monoclinic Hf₂STe₃ [C2/m, no. 12], neutral hafnium vacancy (V_Hf) (8-fold site), 36 atoms per supercell
functional: r2SCAN+D3(BJ)
max. displacement of host atoms: 0.330 angstrom